Simulation summary

According to HSE06, vacancy-ordered double perovskite Rb2PtBr6 [Fm-3m] has a calculated lowest direct bandgap of 2.11 eV and a calculated Eg (with SOC) of 2.04 eV. At the PBE level, NiAl2O4 [Imma, no. 74] shows a V/N of 9.5 Å³ per atom. At the r2SCAN+U level, KV3O5 [P21, no. 4] shows a calculated lowest direct bandgap of 1.32 eV. According to PBE, Na3YBr6 [P-31m] has a V/N of 35.1 Å³ per atom.